Calculated properties

ordered CaAl2Se1.5S2.5 [P1] by PET-OMAD-S (machine-learned potential) => mixing energy relative to CaAl2Se4 and CaAl2S4 in the Cccm structure 8.459 meV atom⁻¹